Simulation summary

Calculations on Au2BaLaZn2 (P-3m1) with AM05 yield a density of states within about 0.4 eV of the Fermi level of 0.707 states/eV per atom.

Calculations on Al7Co (P2/m) with r2SCAN yield a lattice constant a of 4.678 Å, a lattice constant b of 2.812 Å and a lattice constant c of 9.049 Å.

Calculations on the neutral Zn vacancy (V_Zn) (site 1 of 2) in As3SnZn2 (Cc) (periodic cell with 36 atoms) with PBEsol yield a density of states within about 0.4 eV of the Fermi level of 0.267 states/eV per atom.

With r2SCAN+SOC, we obtain for the (001) surface of Nb5C2 (C2/c) (13.6 Å film) (remark: doubtful: it includes the strain energy of another functional's geometry) a surface energy of 2.48 J/m².